When Cu16Zn7NiSn8S32 (P1) is calculated with r2SCAN meta-GGA, the density is 4.61 g/cm³, the energy above competing phases is 5 meV/atom, the cohesive energy is 3.65 eV/atom and the states at Fermi level is 0.00 per eV per atom.
We ran r2SCAN meta-GGA on Hf15VO32 (No. 1) and found that its density is 9.82 g/cm³, its energy above competing phases is 17 meV/atom and its cohesive energy is 7.69 eV/atom.
When ilmenite TiSnO3 is calculated with r2SCAN+U+rVV10, the density is 4.68 g/cm³ and the energy above competing phases is 30 meV/atom.
When GeAsTe3 (No. 148) is calculated with r2SCAN+rVV10, the density is 5.85 g/cm³, the energy above competing phases is 10 meV/atom and the cohesive energy is 2.95 eV/atom.
When gallium tantalate (GaTaO4) (No. 12) is calculated with r2SCAN meta-GGA, the density is 6.98 g/cm³, the energy above competing phases is 14 meV/atom and the cohesive energy is 6.33 eV/atom.
We ran r2SCAN meta-GGA on KLiZnS2 (No. 119) and found that its density is 2.84 g/cm³, its energy above competing phases is -30 meV/atom and its cohesive energy is 3.28 eV/atom.
When Sr4Mg3BeCo4(PO4)8 (P1) is calculated with r2SCAN+U, the density is 3.90 g/cm³ and the energy above competing phases is 25 meV/atom.
When Ba4CaTi5O15 (No. 123) is calculated with r2SCAN meta-GGA, the density is 5.69 g/cm³, the energy above competing phases is 22 meV/atom and the cohesive energy is 6.44 eV/atom.
We ran r2SCAN+rVV10 on InGaAsP (No. 25) and found that its density is 5.04 g/cm³, its energy above competing phases is 52 meV/atom and its cohesive energy is 3.46 eV/atom.
We ran r2SCAN meta-GGA on Sr7Pa4TiF44 (No. 1) and found that its density is 4.43 g/cm³, its energy above competing phases is 50 meV/atom and its cohesive energy is 5.09 eV/atom.
We ran r2SCAN meta-GGA on Zn16PtSi15O48 (No. 1) and found that its density is 4.56 g/cm³, its energy above competing phases is 67 meV/atom and its cohesive energy is 5.28 eV/atom.
We ran r2SCAN meta-GGA on Zr5N4 (I4/m) and found that its density is 7.02 g/cm³, its cohesive energy is 7.05 eV/atom and its states at Fermi level is 0.514 per eV per atom.
We ran r2SCAN meta-GGA on LaAl2Si2 (No. 164) and found that its density is 3.80 g/cm³, its energy above competing phases is -6 meV/atom, its cohesive energy is 4.55 eV/atom and its states at Fermi level is 0.36 per eV per atom.
We ran r2SCAN meta-GGA on CaPt3Ga2 (P6/mmm) and found that its density is 11.89 g/cm³, its energy above competing phases is -30 meV/atom, its cohesive energy is 5.07 eV/atom and its states at Fermi level is 0.20 per eV per atom.
When Y2FeCo2 (No. 71) is calculated with r2SCAN meta-GGA, the density is 6.45 g/cm³, the energy above competing phases is 60 meV/atom, the cohesive energy is 4.54 eV/atom and the states at Fermi level is 0.66 per eV per atom.
When LiNiMnO4 (Imma) is calculated with r2SCAN meta-GGA, the density is 4.62 g/cm³ and the cohesive energy is 4.78 eV/atom.